compound  symmetry  functional  volume per atom [Å^3/atom]
CsRb₂OsO₄  I4̄m2  r²SCAN  21.2
BaCaGa  C2/m  r²SCAN  36.1